Calculated properties

At the r2SCAN+rVV10 level, atomic S adsorbed on Ru(0001), with a quarter layer of O in hcp hollows (2×2) (at an adsorbate coverage of 0.99 per square nanometre) shows a Q_Bader(adsorbate), net of -0.39 e, a Δφ upon adsorption of 0.02 eV and an absolute Hirshfeld spin moment of the adsorbate of 0.00 μ_B.